First-principles data

## NaS2 (space group I-42d, No. 122), point defect P_{S} (4-fold site), 1 in every 16 substituted
PBE results
calculated largest gap near EF: 0.817 eV
calculated occupied-unoccupied gap: 0.641 eV

## ordered Sn0.2Si0.8C (space group I-4m2, No. 119), neutral point defect Sn_{i}, relative to the pure elements, supercell of 50 atoms
PET-OMat-S (machine-learned potential) results
E_form: 10.1 eV

## PbSnO2 (space group P4/nmm, No. 129)
rev-vdW-DF2 results
volume: 19 Å³ per atom

## Si3CGe2 (space group P3m1, No. 156), neutral point defect C_{Si} (next to 1 C), relative to the pure elements, supercell of 24 atoms
PBEsol results
E_form: 1.3 eV

## CdTiCl6 (space group C2, No. 5)
LDA results
frequency of the lowest Γ-point optical mode (negative values denote imaginary frequencies): 26.92 1/cm

## TiSi (space group Cmmm), (010) surface, 16.4 Å film
r2SCAN results
density of states within about 0.2 eV of the Fermi energy: 0.588 states/eV per atom

## SiS2-type BeCl2, neutral point defect V_{Be}, Be-rich case, periodic cell with 30 atoms
rev-vdW-DF2 results
E_form: 6.2 eV

## ZrTiFe2H2 (space group Amm2)
r2SCAN results
remark: doubtful
magnetic moment: 0.4 μB per atom